[GGA-PBEsol] Mg substituting for Ni at the Σ5 (310)[001] symmetric tilt grain boundary in NiAl with the CsCl structure, 1 solute atom per 0.78 nm² (remark: not checked against measurements): lowest segregation energy, referenced to a substitutional site in bulk NiAl (negative values favour segregation) = -1.16 eV